With r²SCAN+rVV10, we obtain for the reaction As-Se + HCl → As-Cl + H-Se of one molecule with one As-Se bond in As₂Se₃ in the amorphous state (post-reaction structure for a 2.42 Å scissile bond chosen as representative, where the attacked arsenic had 3 Se ligands and the leaving selenium bound 2 As at 100° to the bond) (remark: a learned potential made the glass) a distance of the departing selenium atom from the attacked arsenic atom of 4.33 Å, a d(As–Cl) between the attacked atom and the Cl from the molecule of 2.24 Å, an internuclear distance r from the transferred H to the Cl of the attacking molecule of 3.90 Å and a distance between the leaving Se and the transferred H of 1.49 Å.